Computed values

Calculations on the 19 O atoms (those within 4 Å of the defect) at an O vacancy holding one H (charge -1; as H on metal; the missing O was bonded to 2 In and 1 Ga; nearest metals Zn at 1.7 Å, In at 2.0 Å, In at 2.5 Å, Zn at 3.0 Å and Ga at 3.5 Å) in a-InGaZnO4 obtained at a quenching rate of 270 K ps⁻¹ with DFT (r2SCAN) (remark: not checked against measurements; a learned potential made the glass; it may ionize in a larger cell; metals trap two of the electrons, and in HSE06 such forms are almost never as stable as charge +1; without the cell's charged background, about 0.2 eV higher per unit of positive charge) yield a mean initial-state O 1s binding-energy shift (relative to the same atoms without the defect) of -0.14 eV.